Relaxed structures from a DFT study of NiAl (Pm-3m); in tension along [210]

They can include metastable forms, forms that only their symmetry keeps from distorting, and reference structures, such as a clean host or a free molecule. Many lattices were held, and may come from another functional.

The crystal (NiAl), relaxed in r2SCAN with its tensile strain held at 1% and its other strains free:
{"group": "P2/m", "cell": {"a": 2.855, "b": 2.845, "c": 2.891, "beta": 90.27}, "sites": [["Al", "1h", 0.5, 0.5, 0.5], ["Ni", "1a", 0, 0, 0]]}

The crystal (NiAl), relaxed in r2SCAN with its tensile strain held at 2.5% and its other strains free:
{"group": "P2/m", "cell": {"a": 2.841, "b": 2.824, "c": 2.939, "beta": 90.61}, "sites": [["Al", "1h", 0.5, 0.5, 0.5], ["Ni", "1a", 0, 0, 0]]}

The crystal (NiAl), relaxed in r2SCAN with its tensile strain held at 5% and its other strains free:
{"group": "P2/m", "cell": {"a": 2.817, "b": 2.791, "c": 3.022, "beta": 91.08}, "sites": [["Al", "1h", 0.5, 0.5, 0.5], ["Ni", "1a", 0, 0, 0]]}

The crystal (NiAl), relaxed in r2SCAN with its tensile strain held at 7.5% and its other strains free:
{"group": "P2/m", "cell": {"a": 2.788, "b": 2.759, "c": 3.108, "beta": 91.44}, "sites": [["Al", "1h", 0.5, 0.5, 0.5], ["Ni", "1a", 0, 0, 0]]}

The crystal (NiAl), relaxed in r2SCAN with its tensile strain held at 10% and its other strains free:
{"group": "P2/m", "cell": {"a": 2.758, "b": 2.729, "c": 3.195, "beta": 91.74}, "sites": [["Al", "1h", 0.5, 0.5, 0.5], ["Ni", "1a", 0, 0, 0]]}

The crystal (NiAl), relaxed in r2SCAN with its tensile strain held at 12.5% and its other strains free:
{"group": "P2/m", "cell": {"a": 2.729, "b": 2.7, "c": 3.281, "beta": 92.04}, "sites": [["Al", "1h", 0.5, 0.5, 0.5], ["Ni", "1a", 0, 0, 0]]}

The crystal (NiAl), relaxed in r2SCAN with its tensile strain held at 15% and its other strains free:
{"group": "P2/m", "cell": {"a": 2.702, "b": 2.675, "c": 3.364, "beta": 92.4}, "sites": [["Al", "1h", 0.5, 0.5, 0.5], ["Ni", "1a", 0, 0, 0]]}

The crystal (NiAl), relaxed in r2SCAN with its tensile strain held at 17.5% and its other strains free:
{"group": "P2/m", "cell": {"a": 2.679, "b": 2.651, "c": 3.446, "beta": 92.79}, "sites": [["Al", "1h", 0.5, 0.5, 0.5], ["Ni", "1a", 0, 0, 0]]}

The crystal (NiAl), relaxed in r2SCAN with its tensile strain held at 20% and its other strains free:
{"group": "P2/m", "cell": {"a": 2.653, "b": 2.628, "c": 3.528, "beta": 93.17}, "sites": [["Al", "1h", 0.5, 0.5, 0.5], ["Ni", "1a", 0, 0, 0]]}

The crystal (NiAl), relaxed in r2SCAN with its tensile strain held at 22.5% and its other strains free:
{"group": "P2/m", "cell": {"a": 2.64, "b": 2.613, "c": 3.6, "beta": 93.89}, "sites": [["Al", "1h", 0.5, 0.5, 0.5], ["Ni", "1a", 0, 0, 0]]}

The crystal (NiAl), relaxed in r2SCAN with its tensile strain held at 25% and its other strains free:
{"group": "P2/m", "cell": {"a": 2.626, "b": 2.597, "c": 3.671, "beta": 94.62}, "sites": [["Al", "1h", 0.5, 0.5, 0.5], ["Ni", "1a", 0, 0, 0]]}

The crystal (NiAl), relaxed in r2SCAN with its tensile strain held at 27.5% and its other strains free:
{"group": "P2/m", "cell": {"a": 2.621, "b": 2.588, "c": 3.734, "beta": 95.65}, "sites": [["Al", "1h", 0.5, 0.5, 0.5], ["Ni", "1a", 0, 0, 0]]}

The crystal (NiAl), relaxed in r2SCAN with its tensile strain held at 30% and its other strains free:
{"group": "P2/m", "cell": {"a": 2.619, "b": 2.582, "c": 3.793, "beta": 96.82}, "sites": [["Al", "1h", 0.5, 0.5, 0.5], ["Ni", "1a", 0, 0, 0]]}

The crystal (NiAl), relaxed in r2SCAN with its tensile strain held at 32.5% and its other strains free:
{"group": "P2/m", "cell": {"a": 2.623, "b": 2.576, "c": 3.848, "beta": 98.12}, "sites": [["Al", "1h", 0.5, 0.5, 0.5], ["Ni", "1a", 0, 0, 0]]}

The crystal (NiAl), relaxed in r2SCAN with its tensile strain held at 35% and its other strains free:
{"group": "P2/m", "cell": {"a": 2.627, "b": 2.571, "c": 3.904, "beta": 99.4}, "sites": [["Al", "1h", 0.5, 0.5, 0.5], ["Ni", "1a", 0, 0, 0]]}

The crystal (NiAl), relaxed in r2SCAN with its tensile strain held at 37.5% and its other strains free:
{"group": "P2/m", "cell": {"a": 2.634, "b": 2.568, "c": 3.956, "beta": 100.79}, "sites": [["Al", "1h", 0.5, 0.5, 0.5], ["Ni", "1a", 0, 0, 0]]}

The crystal (NiAl), relaxed in r2SCAN with its tensile strain held at 42.5% and its other strains free:
{"group": "P2/m", "cell": {"a": 2.652, "b": 2.565, "c": 4.06, "beta": 103.56}, "sites": [["Al", "1h", 0.5, 0.5, 0.5], ["Ni", "1a", 0, 0, 0]]}

The crystal (NiAl), relaxed in r2SCAN with its tensile strain held at 45% and its other strains free:
{"group": "P2/m", "cell": {"a": 2.662, "b": 2.563, "c": 4.111, "beta": 105.01}, "sites": [["Al", "1h", 0.5, 0.5, 0.5], ["Ni", "1a", 0, 0, 0]]}

The crystal (NiAl), relaxed in r2SCAN with its tensile strain held at 40% and its other strains free:
{"group": "P2/m", "cell": {"a": 2.641, "b": 2.566, "c": 4.01, "beta": 102.14}, "sites": [["Al", "1h", 0.5, 0.5, 0.5], ["Ni", "1a", 0, 0, 0]]}

The crystal (NiAl), relaxed in PBEsol with its tensile strain held at 1% and its other strains free:
{"group": "P2/m", "cell": {"a": 2.859, "b": 2.848, "c": 2.894, "beta": 90.28}, "sites": [["Al", "1h", 0.5, 0.5, 0.5], ["Ni", "1a", 0, 0, 0]]}

The crystal (NiAl), relaxed in PBEsol with its tensile strain held at 2.5% and its other strains free:
{"group": "P2/m", "cell": {"a": 2.846, "b": 2.826, "c": 2.942, "beta": 90.63}, "sites": [["Al", "1h", 0.5, 0.5, 0.5], ["Ni", "1a", 0, 0, 0]]}

The crystal (NiAl), relaxed in PBEsol with its tensile strain held at 5% and its other strains free:
{"group": "P2/m", "cell": {"a": 2.819, "b": 2.793, "c": 3.027, "beta": 91.07}, "sites": [["Al", "1h", 0.5, 0.5, 0.5], ["Ni", "1a", 0, 0, 0]]}

The crystal (NiAl), relaxed in PBEsol with its tensile strain held at 7.5% and its other strains free:
{"group": "P2/m", "cell": {"a": 2.79, "b": 2.76, "c": 3.113, "beta": 91.42}, "sites": [["Al", "1h", 0.5, 0.5, 0.5], ["Ni", "1a", 0, 0, 0]]}

The crystal (NiAl), relaxed in PBEsol with its tensile strain held at 10% and its other strains free:
{"group": "P2/m", "cell": {"a": 2.761, "b": 2.731, "c": 3.198, "beta": 91.79}, "sites": [["Al", "1h", 0.5, 0.5, 0.5], ["Ni", "1a", 0, 0, 0]]}

The crystal (NiAl), relaxed in PBEsol with its tensile strain held at 12.5% and its other strains free:
{"group": "P2/m", "cell": {"a": 2.731, "b": 2.704, "c": 3.284, "beta": 92.12}, "sites": [["Al", "1h", 0.5, 0.5, 0.5], ["Ni", "1a", 0, 0, 0]]}

The crystal (NiAl), relaxed in PBEsol with its tensile strain held at 15% and its other strains free:
{"group": "P2/m", "cell": {"a": 2.707, "b": 2.678, "c": 3.366, "beta": 92.53}, "sites": [["Al", "1h", 0.5, 0.5, 0.5], ["Ni", "1a", 0, 0, 0]]}

The crystal (NiAl), relaxed in PBEsol with its tensile strain held at 17.5% and its other strains free:
{"group": "P2/m", "cell": {"a": 2.683, "b": 2.654, "c": 3.447, "beta": 92.96}, "sites": [["Al", "1h", 0.5, 0.5, 0.5], ["Ni", "1a", 0, 0, 0]]}

The crystal (NiAl), relaxed in PBEsol with its tensile strain held at 20% and its other strains free:
{"group": "P2/m", "cell": {"a": 2.66, "b": 2.633, "c": 3.527, "beta": 93.43}, "sites": [["Al", "1h", 0.5, 0.5, 0.5], ["Ni", "1a", 0, 0, 0]]}

The crystal (NiAl), relaxed in PBEsol with its tensile strain held at 22.5% and its other strains free:
{"group": "P2/m", "cell": {"a": 2.646, "b": 2.617, "c": 3.598, "beta": 94.16}, "sites": [["Al", "1h", 0.5, 0.5, 0.5], ["Ni", "1a", 0, 0, 0]]}

The crystal (NiAl), relaxed in PBEsol with its tensile strain held at 25% and its other strains free:
{"group": "P2/m", "cell": {"a": 2.634, "b": 2.602, "c": 3.668, "beta": 94.96}, "sites": [["Al", "1h", 0.5, 0.5, 0.5], ["Ni", "1a", 0, 0, 0]]}

The crystal (NiAl), relaxed in PBEsol with its tensile strain held at 27.5% and its other strains free:
{"group": "P2/m", "cell": {"a": 2.629, "b": 2.592, "c": 3.731, "beta": 96.0}, "sites": [["Al", "1h", 0.5, 0.5, 0.5], ["Ni", "1a", 0, 0, 0]]}

The crystal (NiAl), relaxed in PBEsol with its tensile strain held at 30% and its other strains free:
{"group": "P2/m", "cell": {"a": 2.626, "b": 2.587, "c": 3.789, "beta": 97.21}, "sites": [["Al", "1h", 0.5, 0.5, 0.5], ["Ni", "1a", 0, 0, 0]]}

The crystal (NiAl), relaxed in PBEsol with its tensile strain held at 32.5% and its other strains free:
{"group": "P2/m", "cell": {"a": 2.627, "b": 2.581, "c": 3.847, "beta": 98.43}, "sites": [["Al", "1h", 0.5, 0.5, 0.5], ["Ni", "1a", 0, 0, 0]]}

The crystal (NiAl), relaxed in PBEsol with its tensile strain held at 35% and its other strains free:
{"group": "P2/m", "cell": {"a": 2.632, "b": 2.576, "c": 3.901, "beta": 99.77}, "sites": [["Al", "1h", 0.5, 0.5, 0.5], ["Ni", "1a", 0, 0, 0]]}

The crystal (NiAl), relaxed in PBEsol with its tensile strain held at 37.5% and its other strains free:
{"group": "P2/m", "cell": {"a": 2.64, "b": 2.573, "c": 3.953, "beta": 101.18}, "sites": [["Al", "1h", 0.5, 0.5, 0.5], ["Ni", "1a", 0, 0, 0]]}

The crystal (NiAl), relaxed in PBEsol with its tensile strain held at 42.5% and its other strains free:
{"group": "P2/m", "cell": {"a": 2.657, "b": 2.567, "c": 4.057, "beta": 103.97}, "sites": [["Al", "1h", 0.5, 0.5, 0.5], ["Ni", "1a", 0, 0, 0]]}

The crystal (NiAl), relaxed in PBEsol with its tensile strain held at 45% and its other strains free:
{"group": "P2/m", "cell": {"a": 2.667, "b": 2.565, "c": 4.108, "beta": 105.39}, "sites": [["Al", "1h", 0.5, 0.5, 0.5], ["Ni", "1a", 0, 0, 0]]}

The crystal (NiAl), relaxed in PBEsol with its tensile strain held at 40% and its other strains free:
{"group": "P2/m", "cell": {"a": 2.646, "b": 2.569, "c": 4.006, "beta": 102.53}, "sites": [["Al", "1h", 0.5, 0.5, 0.5], ["Ni", "1a", 0, 0, 0]]}

The crystal (NiAl), relaxed in RPBE with its tensile strain held at 1% and its other strains free:
{"group": "P2/m", "cell": {"a": 2.911, "b": 2.899, "c": 2.947, "beta": 90.27}, "sites": [["Al", "1h", 0.5, 0.5, 0.5], ["Ni", "1a", 0, 0, 0]]}

The crystal (NiAl), relaxed in RPBE with its tensile strain held at 2.5% and its other strains free:
{"group": "P2/m", "cell": {"a": 2.897, "b": 2.877, "c": 2.996, "beta": 90.61}, "sites": [["Al", "1h", 0.5, 0.5, 0.5], ["Ni", "1a", 0, 0, 0]]}

The crystal (NiAl), relaxed in RPBE with its tensile strain held at 5% and its other strains free:
{"group": "P2/m", "cell": {"a": 2.87, "b": 2.843, "c": 3.081, "beta": 91.06}, "sites": [["Al", "1h", 0.5, 0.5, 0.5], ["Ni", "1a", 0, 0, 0]]}

The crystal (NiAl), relaxed in RPBE with its tensile strain held at 7.5% and its other strains free:
{"group": "P2/m", "cell": {"a": 2.84, "b": 2.811, "c": 3.169, "beta": 91.41}, "sites": [["Al", "1h", 0.5, 0.5, 0.5], ["Ni", "1a", 0, 0, 0]]}

The crystal (NiAl), relaxed in RPBE with its tensile strain held at 10% and its other strains free:
{"group": "P2/m", "cell": {"a": 2.81, "b": 2.781, "c": 3.257, "beta": 91.75}, "sites": [["Al", "1h", 0.5, 0.5, 0.5], ["Ni", "1a", 0, 0, 0]]}

The crystal (NiAl), relaxed in RPBE with its tensile strain held at 12.5% and its other strains free:
{"group": "P2/m", "cell": {"a": 2.781, "b": 2.752, "c": 3.344, "beta": 92.06}, "sites": [["Al", "1h", 0.5, 0.5, 0.5], ["Ni", "1a", 0, 0, 0]]}

The crystal (NiAl), relaxed in RPBE with its tensile strain held at 15% and its other strains free:
{"group": "P2/m", "cell": {"a": 2.756, "b": 2.727, "c": 3.427, "beta": 92.5}, "sites": [["Al", "1h", 0.5, 0.5, 0.5], ["Ni", "1a", 0, 0, 0]]}

The crystal (NiAl), relaxed in RPBE with its tensile strain held at 17.5% and its other strains free:
{"group": "P2/m", "cell": {"a": 2.734, "b": 2.704, "c": 3.507, "beta": 93.0}, "sites": [["Al", "1h", 0.5, 0.5, 0.5], ["Ni", "1a", 0, 0, 0]]}

The crystal (NiAl), relaxed in RPBE with its tensile strain held at 20% and its other strains free:
{"group": "P2/m", "cell": {"a": 2.712, "b": 2.683, "c": 3.588, "beta": 93.48}, "sites": [["Al", "1h", 0.5, 0.5, 0.5], ["Ni", "1a", 0, 0, 0]]}

The crystal (NiAl), relaxed in RPBE with its tensile strain held at 22.5% and its other strains free:
{"group": "P2/m", "cell": {"a": 2.697, "b": 2.665, "c": 3.662, "beta": 94.16}, "sites": [["Al", "1h", 0.5, 0.5, 0.5], ["Ni", "1a", 0, 0, 0]]}

The crystal (NiAl), relaxed in RPBE with its tensile strain held at 25% and its other strains free:
{"group": "P2/m", "cell": {"a": 2.686, "b": 2.654, "c": 3.731, "beta": 95.04}, "sites": [["Al", "1h", 0.5, 0.5, 0.5], ["Ni", "1a", 0, 0, 0]]}

The crystal (NiAl), relaxed in RPBE with its tensile strain held at 27.5% and its other strains free:
{"group": "P2/m", "cell": {"a": 2.68, "b": 2.642, "c": 3.796, "beta": 96.05}, "sites": [["Al", "1h", 0.5, 0.5, 0.5], ["Ni", "1a", 0, 0, 0]]}

The crystal (NiAl), relaxed in RPBE with its tensile strain held at 30% and its other strains free:
{"group": "P2/m", "cell": {"a": 2.679, "b": 2.634, "c": 3.856, "beta": 97.21}, "sites": [["Al", "1h", 0.5, 0.5, 0.5], ["Ni", "1a", 0, 0, 0]]}

The crystal (NiAl), relaxed in RPBE with its tensile strain held at 32.5% and its other strains free:
{"group": "P2/m", "cell": {"a": 2.684, "b": 2.629, "c": 3.911, "beta": 98.55}, "sites": [["Al", "1h", 0.5, 0.5, 0.5], ["Ni", "1a", 0, 0, 0]]}

The crystal (NiAl), relaxed in RPBE with its tensile strain held at 35% and its other strains free:
{"group": "P2/m", "cell": {"a": 2.685, "b": 2.625, "c": 3.968, "beta": 99.84}, "sites": [["Al", "1h", 0.5, 0.5, 0.5], ["Ni", "1a", 0, 0, 0]]}

The crystal (NiAl), relaxed in RPBE with its tensile strain held at 40% and its other strains free:
{"group": "P2/m", "cell": {"a": 2.703, "b": 2.618, "c": 4.074, "beta": 102.62}, "sites": [["Al", "1h", 0.5, 0.5, 0.5], ["Ni", "1a", 0, 0, 0]]}

The crystal (NiAl), relaxed in RPBE with its tensile strain held at 42.5% and its other strains free:
{"group": "P2/m", "cell": {"a": 2.715, "b": 2.616, "c": 4.126, "beta": 104.04}, "sites": [["Al", "1h", 0.5, 0.5, 0.5], ["Ni", "1a", 0, 0, 0]]}

The crystal (NiAl), relaxed in RPBE with its tensile strain held at 37.5% and its other strains free:
{"group": "P2/m", "cell": {"a": 2.694, "b": 2.621, "c": 4.021, "beta": 101.22}, "sites": [["Al", "1h", 0.5, 0.5, 0.5], ["Ni", "1a", 0, 0, 0]]}
